Calculated properties

formula, case, functional, remark, "EKS(H, occupied) − EC at charge state -1 [eV]"
hydrogen interstitial (H_i) in amorphous In-Sn oxide with In:Sn = 1:1, site-averaged, HISS, "a learned potential made the glass; leaves out levels buried in the valence band, so may be too shallow", -2.51